First-principles data

Bi₂SnInAu₂ in R3m, rhombohedral was studied in SevenNet-0 (machine-learned potential), where its Voigt–Reuss–Hill shear modulus equals 8.43 GPa, its aggregate Young's modulus Y (VRH) equals 24.10 GPa, its second-order elastic constant C11 equals 65.26 GPa, its second-order elastic constant C12 equals 48.90 GPa, its second-order elastic constant C13 equals 53.44 GPa and its second-order elastic constant C33 equals 73.38 GPa.
a (001)-oriented SnCuAg surface in I4/mmm, tetragonal (slab thickness = 6.4 Å) was studied in DFT-PBE, where its average distance from each atom to its closest neighbor equals 2.729 Å, its geometric slab thickness excluding atomic radii equals 3.624 Å and its shortest interatomic distance d_min equals 2.703 Å.
Within DFT-PBEsol, Nb in Im-3m is found to have an average DOS within approximately ±0.2 eV of the Fermi level of 1.548 states/eV per atom and a Fermi velocity averaged over the Fermi surface of 5.512 10⁵ m/s.
Within DFT-PBEsol, a (101̄0)-oriented Hf₃CN₂ surface in P3̄m1, trigonal (slab thickness = 8.4 Å) is found to have a calculated band-gap energy of 0.00 eV.
Within DFT (LDA), a freestanding sheet of boron nitride (BN) in P6̄m2, hexagonal (number of layers: 2) is found to have an electron effective mass of 0.50 m_e.
Nb₂Se₃SBr₄ in Cm, monoclinic was studied in PBE+D3(BJ), where its mean atomic volume equals 24.7 Å^3/atom.
Within PBE+D3(BJ), GeSSe in P3m1, trigonal is found to have a length of lattice vector a of 3.507 Å and a lattice constant c of 11.65 Å.
Within PET-OMat-S (machine-learned potential), neutral V_Zr in MgCu2-type W₂Zr (24-atom supercell, W-rich conditions) is found to have a formation energy E_f of 4.94 eV.
a (101̄0)-oriented MnCrTe₂ surface in P3̄m1, trigonal (slab thickness = 3.5 Å) was studied in DFT-PBEsol, where its average DOS within approximately ±0.2 eV of the Fermi level equals 0.721 states/eV per atom, its spin polarization around the Fermi energy equals 6.10 % and its largest atomic spin magnetic moment equals 3.734 Bohr magnetons.
Within DFT (LDA), a freestanding sheet of MgSnO₂ in Aem2, orthorhombic (1-layer) is found to have a hole conductivity effective mass (directional harmonic mean) of 1.503 m_e.
Within DFT (LDA), Na_Ca in ZnCa₂P₂ in I4/mmm, tetragonal (substituted fraction x = 1/10) (remark: doubtful) is found to have a cell spin magnetic moment of 0.000 Bohr magnetons and a largest atomic spin magnetic moment of 0.000 Bohr magnetons.
Neutral V_Al (site 2 of 3) in Al₄Cu₂CoIr in Cmm2, orthorhombic (supercell of 32 atoms) was studied in DFT-PBEsol, where its average DOS within approximately ±0.4 eV of the Fermi level equals 0.267 states/eV per atom.
A (001) slab of yttrium nitride (YN) (~7 Å thick) was studied in DFT-PBEsol, where its ionization potential (IP) equals 3.22 eV.
a (100)-oriented theta-alumina surface in C2/m, monoclinic (slab thickness = 11.5 Å) was studied in PBE+D3 (remark: doubtful: it includes the strain energy of another functional's geometry), where its surface energy γ equals 1.10 J m-2. As measured, Al2O3 (phase not stated) has a mean surface energy of 0.905 J/m² (polycrystal).
Within DFT-r2SCAN, AlVO₃ in R3̄, rhombohedral is found to have an average DOS within approximately ±0.2 eV of the Fermi level of 0.192 states/eV per atom, a spin polarization around the Fermi energy of 100 % and a largest atomic spin magnetic moment of 1.831 Bohr magnetons.
A (110) slab of tin dioxide (SnO₂) (t ≈ 7 Å, outermost Sn atoms replaced with Hf) was studied in TPSS, where its calculated direct gap Eg,dir equals 1.878 eV.
Sc₃B₅AsP₇ in Pm, monoclinic was studied in DFT-r2SCAN (remark: doubtful: it includes the strain energy of another functional's geometry), where its formation energy per atom equals -0.42 eV atom⁻¹.
Neutral V_Mo (site 2 of 2) in Mo₂WNbSe₈ in Pmm2, orthorhombic (supercell of 24 atoms) was studied in r²SCAN+D3(BJ), where its average DOS within approximately ±0.4 eV of the Fermi level equals 0.586 states/eV per atom.
Within PBE0@PBE, the (110) surface plane of barium zinc fluoride (BaZnF₄) in Cmc2₁, orthorhombic (slab thickness = 8.0 Å) is found to have a calculated direct gap Eg,dir of 7.738 eV.
Sn₃Al₃In₂Mg₁₆ in P1, triclinic (well-separated dopants) was studied in DFT-PBEsol, where its average DOS within approximately ±0.4 eV of the Fermi level equals 0.413 states/eV per atom.
a (112̄0)-oriented HgCdTe₂ surface in P3m1, trigonal (slab thickness = 9.2 Å) was studied in DFT-HSE06, where its calculated band-gap energy equals 1.82 eV.
BiTlSSe in C2/m, monoclinic was studied in SevenNet-l3i5 (machine-learned potential), where its K0 equals 36 GPa.
Within DFT-PBE, a (010)-oriented Al₆NbTa surface in C2/m, monoclinic (slab thickness = 3.9 Å) is found to have an average DOS within approximately ±0.2 eV of the Fermi level of 0.905 states/eV per atom.
The (100) surface of FeTeSe in Pmn21 (9.4 Å film) was studied in DFT-PBE (remark: doubtful), where its surface energy γ equals 0.97 J m-2.